First-principles data

When Au3Al2 (space group R-3m) is calculated with HSE06 (remark: doubtful: it includes the strain energy of another functional's geometry), the ΔHf is -0.25 eV atom⁻¹. When Au_{Ru} in ScRuAl5 (space group P4/mmm) (1 in 4) is calculated with LDA (remark: doubtful: it includes the strain energy of another functional's geometry), the substitutional energy is 0.57 eV. We ran GGA-PBEsol on Sn_{Mn} in AlB2-type MnB2 (1 in 8) and found that its electronic density of states near the Fermi level (within about 0.4 eV) is 0.398 states/eV per atom, its degree of spin polarisation around EF is -1.35 %, its total spin magnetic moment of the cell is 3.751 μB and its largest local magnetic moment (spin contribution) is 2.384 μB. When Pb_{Zr} in 1T-ZrTe2 (1 in 9) is calculated with r2SCAN+D3(BJ), the lattice constant a is 4.039 angstrom, the unit-cell parameter c is 6.640 angstrom, the average distance from the dopant site to its 6 nearest neighbors is 3.098 angstrom and the volume change per atom is 1.472 %. We ran vdW-DF on La_{Ba} in BaPt4Si4 (space group I4/m) (1 in 4) and found that its electronic density of states near the Fermi level (within about 0.4 eV) is 0.329 states/eV per atom. When Si substituting for O (site 1 of 2) in hexagonal WO3 (space group P6/mmm) (11.1% Si) is calculated with HSE06 (remark: doubtful), the total spin magnetic moment of the cell is 0.167 μB and the largest local magnetic moment (spin contribution) is 0.131 μB. We ran r2SCAN+SOC on Rh_{Zn}[0] in NbRhPtZn (space group I-4m2) (32-atom cell) and found that its electronic density of states near the Fermi level (within about 0.4 eV) is 0.414 states/eV per atom. When Sb_{Pd} (10-fold site) in Pd3S (space group Cmcm) (2.08% Sb) is calculated with GGA-PBEsol (remark: doubtful: the average over energy may be far from the value at the Fermi level itself, and can even change the other way), the electronic density of states near the Fermi level (within about 0.4 eV) is 0.529 states/eV per atom.